## AlN(10-10), with one OH on each top Al and one H on each top N, reaction O-H* + Hf(NMe2)4 → O-Hf(NMe2)3* + HNMe2 (first ligand exchange), 0.93 nm² cell
ωB97M-V//r2SCAN+rVV10 results
remark: not checked against measurements
adsorption energy before reaction (negative if bound): -1.42 eV
reaction energy (from the separated reactants to the separated products): -1.61 eV
reaction energy (from the separated reactants to the separated products, at the best site found): -1.95 eV
reaction energy (from the separated reactants to the adsorbed products, before desorption): -2.82 eV
desorption energy of the gaseous product: 1.21 eV